{"compound": "CdZnSSe", "space_group": "R3m", "system": "neutral Zn vacancy, 28-atom host supercell", "method": "DFT-PBEsol", "remark": "doubtful: the moment doesn't fit the electron count, so bands are partly filled on this k-mesh", "total spin magnetic moment of the cell [μ_B]": 0.576, "largest local spin magnetic moment μ_spin [μ_B]": 0.068}
{"compound": "Ta2NbCN2", "space_group": "Amm2", "method": "revPBE", "D(E) averaged from about 0.4 eV below to about 0.4 eV above EF [states/eV per atom]": 0.236}
{"compound": "alpha-quartz SiO2", "space_group": "P3221", "system": "(0001) surface, 5.4 Å film", "method": "DFT-PBEsol", "surface energy [J/m²]": 2.37, "observed": "SiO2 (quartz, P3121): mean surface energy 0.78 J/m² (powder)"}
{"compound": "Si3Ge", "space_group": "Imm2", "system": "C substituting for Ge, 1 in 8", "method": "revPBE", "remark": "doubtful: it includes the strain energy of another functional's geometry", "substitutional energy [eV]": 1.77}
{"compound": "HfWCGe", "space_group": "R3m", "system": "C-site O, site fraction 1/7", "method": "DFT-PBEsol", "D(E) averaged from about 0.4 eV below to about 0.4 eV above EF [states/eV per atom]": 0.496}
{"compound": "SnGe2O6", "space_group": "C2/c", "system": "(001) surface, 10.6 Å film", "method": "LAK", "CBM depth below vacuum [eV]": 5.61}
{"compound": "In4Ga2PNAs4", "space_group": "C222", "method": "PET-MAD-S 1.6 (machine-learned potential)", "bulk modulus [GPa]": 69}
{"compound": "Sc3InN4", "space_group": "Cmmm", "method": "DFT-PBE", "a [Å]": 6.419, "b [Å]": 9.165, "length of lattice vector c [Å]": 3.233, "D_calc [g/cc]": 5.338, "mean distance to the closest neighbouring atom [Å]": 2.253, "average nearest-neighbor distance around Sc (CN = 6) [Å]": 2.267}
{"compound": "GaP", "space_group": "R-3m", "system": "(0001) surface, 18.9 Å film", "method": "DFT-PBE", "remark": "doubtful: it includes the strain energy of another functional's geometry", "surface energy [J/m²]": 1.54, "observed": "GaP (F-43m): surface energy 2.6 J/m² (single crystal, (100) face, indentation bend fracture)"}
{"compound": "MgZnSSe", "space_group": "R3m", "method": "GLLB-SC", "computed VBM–CBM gap [eV]": 3.19}
{"compound": "LiSbSe2", "space_group": "P21/m", "method": "DFT-PBE", "minimum nearest-neighbour distance [Å]": 2.534}
{"compound": "phenacite-type trigermanium tetranitride", "system": "neutral N vacancy (site 1 of 2), 28-atom simulation cell, N-rich chemical potentials", "method": "SevenNet-0+D3(BJ) (machine-learned potential)", "formation energy E_f [eV]": 2.37}
{"compound": "MgZnF4", "space_group": "Cmmm", "system": "neutral Mg vacancy, 24-atom host supercell", "method": "DFT (LDA)", "total spin magnetic moment of the cell [μ_B]": 2, "largest local spin magnetic moment μ_spin [μ_B]": 0.194}
{"compound": "Te5S3", "space_group": "Pm-3m", "method": "SevenNet-l3i5 (machine-learned potential)", "atomic volume [Å3/atom]": 27.0}
{"compound": "CdZnCl4", "space_group": "C2/m", "method": "HSE06@PBE", "computed direct gap Eg,dir [eV]": 5.175}
{"compound": "LaCu2In", "space_group": "Fm-3m", "system": "(110) surface, 9.6 Å film", "method": "PBE+D4", "remark": "doubtful: it includes the strain energy of another functional's geometry", "surface energy [J/m²]": 1.29}
{"compound": "ZnGeAs2 (zinc germanium diarsenide)", "space_group": "R3m", "system": "(11-20)-oriented surface, 8.0 Å thick film", "method": "DFT-r2SCAN", "computed VBM–CBM gap [eV]": 0.38, "observed": "bulk ZnGeAs2 (chalcopyrite, I-42d): band gap 1.15 eV (at Γ)"}
{"compound": "PtBiTe(001)", "space_group": "P213", "system": "10.2 Å thick film", "method": "DFT-PBEsol", "work function Φ [eV]": 4.29}
{"compound": "cubic barium yttrium tantalate(110)", "system": "11.9 Å thick film", "method": "DFT-r2SCAN", "CBM depth below vacuum [eV]": 2.54}
{"compound": "GeSi3O8", "space_group": "Cmmm", "system": "Si-site Ga (site 1 of 2), site fraction 1/6", "method": "DFT-PBE", "remark": "doubtful: it includes the strain energy of another functional's geometry", "substitutional energy [eV]": 4.14}
{"compound": "rutile tin(IV) oxide", "method": "MS2", "remark": "doubtful: it includes the strain energy of another functional's geometry", "formation enthalpy [eV atom⁻¹]": -1.93, "observed": "formation enthalpy -138.8 kcal/mol (rutile)"}
{"compound": "In3GaP4", "space_group": "P1", "system": "neutral In vacancy (site 2 of 3), 32-atom cell, chemical potentials of the pure elements", "method": "DFT-PBEsol", "formation energy E_f [eV]": 4.07}
{"compound": "Sb2AsPO10", "space_group": "C2", "system": "Sb-site Mo, site fraction 1/4", "method": "DFT-PBE", "substitutional energy [eV]": -1.90}
{"compound": "InMo", "space_group": "Pm-3m", "method": "DFT-PBE", "bulk modulus [GPa]": 146}
{"compound": "AlB2 (aluminium diboride)", "space_group": "P6/mmm", "method": "rev-vdW-DF2", "D(E) averaged from about 0.2 eV below to about 0.2 eV above EF [states/eV per atom]": 0.124}
{"compound": "Mn3Sn(0001)", "space_group": "P63/mmc", "system": "8.5 Å thick film", "method": "DFT-PBEsol", "mean distance to the closest neighbouring atom [Å]": 2.515, "slab thickness d between the centres of the outermost atoms [Å]": 6.923, "minimum nearest-neighbour distance [Å]": 2.422}
{"compound": "VWN2", "space_group": "Imm2", "system": "vanadium-site Ni, site fraction 1/8", "method": "DFT-r2SCAN", "substitutional energy [eV]": 2.55}
{"compound": "LaBiAl2O6", "space_group": "I-42m", "method": "SevenNet-0 (machine-learned potential)", "formation enthalpy [eV atom⁻¹]": -2.71}
{"compound": "GaSb (gallium(III) antimonide)", "system": "(110)-oriented surface, 6.6 Å thick film", "method": "DFT-PBE", "VBM depth below vacuum [eV]": 4.59, "observed": "ionisation energy 4.76 eV (single crystal, (110) face, photoelectric threshold)"}
{"compound": "Ti2Ni2GeSi(010)", "space_group": "P21/m", "system": "3.7 Å thick film", "method": "DFT-r2SCAN", "mean distance to the closest neighbouring atom [Å]": 2.349, "slab thickness d between the centres of the outermost atoms [Å]": 2.354, "minimum nearest-neighbour distance [Å]": 2.325}
{"compound": "CuPt-ordered InGaP2", "space_group": "R3m", "system": "neutral P vacancy (next to 1 Ga and 3 In), 28-atom cell, from the pure elements", "method": "DFT-PBEsol", "formation energy E_f [eV]": 2.17}
{"compound": "HfZrSe2Te2", "space_group": "P3m1", "method": "DFT-PBE", "D(E) averaged from about 0.4 eV below to about 0.4 eV above EF [states/eV per atom]": 0.197}